DFT results

CoNi2Pt (P2/m) by GGA-PBEsol => ΔHf -0.02 eV atom⁻¹